- Fe2Pt2Ni3 intermetallic (space group I4/mmm, tetragonal): MACE-MPA-0 (machine-learned potential) bulk modulus B 195 GPa
- SiGe (space group P63/mmc, hexagonal): optB88-vdW bulk modulus B 60 GPa
- IrCuAl2 intermetallic (space group Cmmm, orthorhombic): SevenNet-l3i5 (machine-learned potential) bulk modulus B 137 GPa
- HgMgS2 (space group P63mc): DFT (PBEsol) bulk modulus B 59 GPa
- wurtzite cadmium selenide: SevenNet-l3i5+D3(BJ) (machine-learned potential) bulk modulus B 49 GPa [measured: bulk modulus 53.2 GPa (ultrasonics)]
- rock-salt vanadium carbide (space group Fm-3m, cubic): GFN1-xTB (tight binding) bulk modulus B 215 GPa
- In3I2Br (space group P-6m2, hexagonal): DFT (PBE) bulk modulus B 15 GPa
- PdAuZn2Ge2 (palladium gold zinc germanide) (space group R3m, rhombohedral): PET-OMat-S (machine-learned potential) bulk modulus B 89 GPa
- LiAgGa2 (space group Fm-3m): MACE-MPA-0 (machine-learned potential) bulk modulus B 53 GPa
- Cu2InGaO4 (copper indium gallium oxide) (space group P-3m1, trigonal): DFT (PBE) bulk modulus B 130 GPa
- Sn3Si5 (space group P-43m): DFT-LDA bulk modulus B 73 GPa
- GeSn (space group Fm-3m): DFT-LDA bulk modulus B 71 GPa